At the r2SCAN+D3(BJ)-ATM level, Ca2In2S5 (P-3m1) (+1.6% biaxial strain in the (0001) plane, other dimensions held) shows an energy relative to the unstrained structure of 4.597 meV/atom and an average in-plane stress (tensile positive) of 1.784 GPa.
At the PET-OMat-S (machine-learned potential) level, AlIn2NAs2 (I-4m2) (under biaxial strain of -0.5% in the (001) plane) shows an energy relative to the unstrained structure of 0.395 meV/atom and an average in-plane stress (tensile positive) of -0.569 GPa.
At the r²SCAN level, Zn4SSe3 (Cm) (-0.5% biaxial strain in the (001) plane) shows an energy relative to the unstrained structure of 0.359 meV/atom and an average in-plane stress (tensile positive) of -0.528 GPa.
According to LAK, MgCsRbBrCl3 (I4mm) (under biaxial strain of +2% in the (001) plane) has an energy relative to the unstrained structure of 3.386 meV/atom and an average in-plane stress (tensile positive) of 0.908 GPa.
According to MACE-MPA-0+D3(BJ) (machine-learned potential), Sn2O3 (C2/m) (under biaxial strain of -1% in the (001) plane) has an energy relative to the unstrained structure of 1.000 meV/atom and an average in-plane stress (tensile positive) of -1.108 GPa.
At the SCAN+rVV10 level, zinc-blende BAs (+1% uniaxial deformation along [001]) shows an energy relative to the unstrained structure of 1.122 meV/atom and a uniaxial stress (tension positive) of 2.663 GPa.
At the GGA-PBEsol level, ZnSrC2O6 (R-3) (under biaxial strain of -0.75% in the (10-10) plane) shows an energy relative to the unstrained structure of 0.498 meV/atom and an average in-plane stress (tensile positive) of -0.921 GPa.
According to GGA-PBEsol, Al3RhIr2 (Cmmm) (under biaxial strain of -2% in the (001) plane) has an energy relative to the unstrained structure of 10.03 meV/atom and an average in-plane stress (tensile positive) of -4.903 GPa.
According to PET-OMAD-S (machine-learned potential), AlZnPSe (R3m) ((0001) biaxial strain, ε∥ = +2.4%, ε⊥ = 0) has an energy relative to the unstrained structure of 12.88 meV/atom and an average in-plane stress (tensile positive) of 3.833 GPa.
At the r²SCAN level, Ca2Ti2SnSiO10 (C2) (+2.25% biaxial strain in the (010) plane, other dimensions held) shows an energy relative to the unstrained structure of 9.453 meV/atom and an average in-plane stress (tensile positive) of 5.165 GPa.
At the r²SCAN level, AuIrS2 (R-3m) (+2% uniaxial strain along [0001]) shows an energy relative to the unstrained structure of 6.080 meV/atom and a uniaxial stress (tension positive) of 5.024 GPa.
According to HSE03, K3ZnF6 (P-1) (+3% biaxial strain in the (001) plane) has an energy relative to the unstrained structure of 1.608 meV/atom and an average in-plane stress (tensile positive) of 0.385 GPa.